Simulation summary

Q: What does DFT (PBEsol) give for ZnAu₄Hf in F4̄3m (in the unit cell of HfCu₄Zn)?
A: The mean density of states in a window of roughly ±0.2 eV centred on E_F is 0.209 states/eV per atom, the Voigt–Reuss–Hill shear modulus is 151.4 GPa, the Hill Young's modulus E_H is 420.9 GPa, the elastic stiffness constant C11 is 752.6 GPa, the elastic stiffness constant C12 is 580.2 GPa and the elastic stiffness constant C44 is 220.7 GPa.

Q: What does hybrid DFT (HSE06) give for Na₄C₄P₃N in Fmm2 (ordered C2 structure)?
A: The lattice parameter a is 8.762 angstrom, the lattice parameter b is 10.55 angstrom, the cell parameter along the c axis is 12.22 angstrom, the density ρ is 1.452 g/cm³ and the mean nearest-neighbour (NN) spacing is 1.837 angstrom.

Task: estimate the SevenNet-l3i5 (machine-learned potential) result for Sn₄Ag in Ccce.
Answer: volume per atom 26.5 Å³ per atom

Task: estimate the DFT (r2SCAN) result for WC-type NbN in P6̄m2 ([112̄0]–[11̄00] shear strain: +1.5%).
Answer: mean nearest-neighbour (NN) spacing 2.224 angstrom, shortest N–neighbor distance in the first coordination shell 2.224 angstrom and first-shell N bond distance (max.) 2.237 angstrom